Calculated properties

| formula | case | theory | La–S distance (center to ligand) [Å] | S–La–S angle [deg] |
|---|---|---|---|---|
| gaseous La(SH)2 | name: bis(sulfanyl)lanthanum | ωB97X-D3(BJ) | 2.657 | 112 |